Computed values

HSE06 + one-dimensional multiphonon theory predicts that the Ga-vacancy pair (Ga_In–V_In) in c-In2O3 (on In bonded to 6 O at 2.19 Å on average and In bonded to 6 O at 2.19 Å on average, magnetization 1 μB per cell at charge 0 and 0 μB per cell at charge -1) (remark: a lower electronic state was found; such values missed their lab check badly, and real capture can be far faster) has a direct multiphonon capture cross-section at 300 K (electron capture at charge 0) of 2.6e-19 cm², a direct multiphonon capture cross-section at 150 K (electron capture at charge 0) of 4.1e-21 cm², a direct multiphonon capture cross-section at 450 K (electron capture at charge 0) of 1.6e-18 cm², a direct multiphonon capture coefficient at 300 K (electron capture at charge 0) of 6.5e-12 cm³/s and an activation energy of the capture cross-section near 300 K (electron capture at charge 0) of 0.13 eV.
HSE06 on r²SCAN geometries predicts that an O atom (bonded to 1 In, 1 Ga and 1 Zn; 3.13 Å from the defect) at interstitial H (charge -1; as H on metal; nearest metals Zn at 1.6 Å, In at 1.9 Å, Ga at 2.5 Å, Ga at 3.0 Å and Ga at 3.4 Å) in amorphous In-Ga-Zn oxide (In:Ga:Zn = 1:1:2) (remark: such values missed their lab check; a learned potential made the glass; usually not the lowest form at this charge; includes a lasting rearrangement of the glass) has a quadrupole coupling C_Q of ¹⁷O of 5.30 MHz.